Within DFT-r2SCAN, Hf4Sn2SiGeO16 (space group P-4m2) is found to have an average electron effective mass of 0.50 m_e.